Crystal & Space group & System & Theory & Remark & Result \\
\hline
Mg14CrGa & P-6m2 & neutral Ga interstitial, 32-atom cell & PBEsol+DMFT & - & largest long-lived d-shell local moment in the paramagnetic state 4.047 Bohr magnetons; largest instantaneous d-shell moment m_inst 4.144 Bohr magnetons \\
Cr-Ir compound CrIr5 & Amm2 & - & PBEsol+DMFT & - & largest long-lived d-shell local moment in the paramagnetic state 0.344 Bohr magnetons; largest instantaneous d-shell moment m_inst 2.060 Bohr magnetons; quasiparticle mass enhancement factor m*/mb 1.094 \\
PbFe2P4O14 & P-1 & neutral O vacancy (site 5 of 7), 42-atom cell & PBEsol+DMFT & not the ground state & largest long-lived d-shell local moment in the paramagnetic state 4.740 Bohr magnetons; largest instantaneous d-shell moment m_inst 4.764 Bohr magnetons \\
CoPt3 & Pmmm & - & PBEsol+DMFT & - & largest long-lived d-shell local moment in the paramagnetic state 1.497 Bohr magnetons; largest instantaneous d-shell moment m_inst 1.882 Bohr magnetons \\
NbW & P4/nmm & (001) surface, 6.5 Å film & PBEsol+DMFT & - & largest long-lived d-shell local moment in the paramagnetic state 0.282 Bohr magnetons; largest instantaneous d-shell moment m_inst 1.776 Bohr magnetons; quasiparticle mass enhancement factor m*/mb 1.143 \\
Mn2Fe4Co & C2 & - & PBEsol+DMFT & - & largest long-lived d-shell local moment in the paramagnetic state 3.016 Bohr magnetons; largest instantaneous d-shell moment m_inst 3.341 Bohr magnetons \\
Rh2CoAl4 & P4/mmm & Ni substituting for Rh (site 1 of 2), 1 in 8 & PBEsol+DMFT & - & largest long-lived d-shell local moment in the paramagnetic state 0.328 Bohr magnetons; largest instantaneous d-shell moment m_inst 1.381 Bohr magnetons \\
MnAg3S4 (manganese silver sulfide) & I-42m & (100) facet, 11.2-Å-thick slab & PBEsol+DMFT & - & largest long-lived d-shell local moment in the paramagnetic state 2.913 Bohr magnetons; largest instantaneous d-shell moment m_inst 3.255 Bohr magnetons \\